Calculated properties

monoclinic ZrO₂ (space group No. 14), complex of Hf at the Zr position and Ga at the Zr position, charge 0, spin 1/2, about C1 symmetry, nucleus: Zr with 7 O at 2.05 to 2.29 Å, 2.29 Å from the atom with the most spin by HSE06 (remark: a lower, rearranged state exists; the isotropic part is numerically unsure by about 3 MHz; the isotropic part lacks core polarization) → ⁹¹Zr isotropic hyperfine coupling constant 9.00 MHz